DFT results

r2SCAN+rVV10 predicts that the reaction C6H11O* + H2 → C6H12O + H* at a full inhibitor layer of 3-hexyne (bound by hexyne + H* → C6H11*; 3.0 per nm²) on hydroxylated monoclinic ZrO2(-111) facet bearing 4.5 bridging OH groups per square nanometer (1.33 nm² cell) has a length of the new H-Zr bond in the product of 2.00 Å.